Calculated properties

compound; system; theory; Cu 4s component of the MO hosting the attached electron after anion rearrangement [%]; I 5p component of the MO hosting the attached electron after anion rearrangement [%]; fraction of the rearranged anion's excess-electron orbital lying outside the occupied free-atom shells [%]; spatial extent (rms radius) of the excess-electron orbital in the anion at its rearranged geometry [Å]
gaseous [CuI]2; name: copper monoiodide dimer; ωB97M-V//ωB97X-D3(BJ); 73; 15; 6; 2.3